zincblende gallium(III) arsenide, +4.5% uniaxial deformation along [110] / bond-order (force field) / E_strain: 14.78 meV per atom / uniaxial stress σ (positive in tension): 4.634 GPa
SrCaTi2O6 (Cmcm), under biaxial strain of -2.25% in the (010) plane, other dimensions fixed / PBEsol (remark: doubtful) / E_strain: 16.17 meV per atom
WS3 (Pm-3m), +1.5% biaxial strain in the (001) plane / optB88-vdW (remark: doubtful) / E_strain: 7.801 meV per atom
CsCl-type cesium auride, +1% uniaxial deformation along [110] / PBE / E_strain: 0.197 meV per atom / uniaxial stress σ (positive in tension): 0.149 GPa